DFT results

unsupported 3-cation-layer slab model of the (11-20) surface of α-Ga2O3 (corundum, R-3c), indexed on a 5.0 × 5.0 × 13.4 Å cell, bare; one-shot HSE06 on r2SCAN+rVV10 orbitals and geometries (remark: not checked against measurements); energy of the crystal that it was cut from relative to the bulk β (C2/m) phase 72.4 meV per cation